Computed values

SnCdPb2S4 in P4mm, no. 99, (001) plane strained biaxially by +0.5% | r2SCAN meta-GGA | strain normal to the (001) plane: -0.237 %
Fe5Ta4Ti in P4/mmm, no. 123, (001) plane strained biaxially by +2.4% | DFT (PBEsol) | strain normal to the (001) plane: -2.336 %
Mn2WVTa4 in P4/mmm, no. 123, (001) plane strained biaxially by +2% | r2SCAN meta-GGA | strain normal to the (001) plane: -1.604 %
Ni2Pd2CoFe5 in P4/mmm, no. 123, (001) plane strained biaxially by +2% | DFT (PBEsol) | strain normal to the (001) plane: -2.635 %
tetragonal LaVO4 in I41/amd, +2.25% biaxial strain in the (001) plane | HSE06 hybrid DFT | strain normal to the (001) plane: -1.031 %
W6NbTa in P4/mmm, no. 123, (001) plane strained biaxially by +3% | r2SCAN meta-GGA | strain normal to the (001) plane: -2.065 %
Ga2ZnCo9 in P4/mmm, no. 123, (001) plane strained biaxially by -3% | DFT (PBEsol) | strain normal to the (001) plane: 4.645 %
tetragonal zircon BVO, (001) plane strained biaxially by +2.4% | r2SCAN meta-GGA | strain normal to the (001) plane: -1.383 %
Co2RhMgC in P4/mmm, no. 123, (001) plane strained biaxially by +2.25% | DFT (PBEsol) | strain normal to the (001) plane: -1.024 %
SmB5C in P4mm, -0.5% biaxial strain in the (001) plane | DFT (PBEsol) | strain normal to the (001) plane: 0.072 %
AlAg6Co in P4/mmm, no. 123, (001) plane strained biaxially by +1.5% | DFT (PBEsol) | strain normal to the (001) plane: -2.140 %
Pt5Rh in P4/mmm, no. 123, (001) plane strained biaxially by +3% | r2SCAN meta-GGA | strain normal to the (001) plane: -4.061 %
Sn2Si5C in I-4, no. 82, (001) plane strained biaxially by +3.6% | r2SCAN meta-GGA | strain normal to the (001) plane: -3.361 %
Nb5Ru in P4/mmm, -2% biaxial strain in the (001) plane | r2SCAN meta-GGA | strain normal to the (001) plane: 1.887 %
Co7Cr in P4/mmm, no. 123, (001) plane strained biaxially by +3% | DFT (PBEsol) (remark: doubtful) | strain normal to the (001) plane: -3.401 %
Sn2RhNiLa in P4/nmm, no. 129, (001) plane strained biaxially by -1.5% | r2SCAN meta-GGA | strain normal to the (001) plane: 1.638 %